r2SCAN+rVV10 gives melt-quenched amorphous HfO2–Y2O3 (93.6 mol% HfO2, 6.4 mol% Y2O3) (remark: a learned potential made the glass) an ion-clamped dielectric constant of 4.32 and a static dielectric constant of 18.9.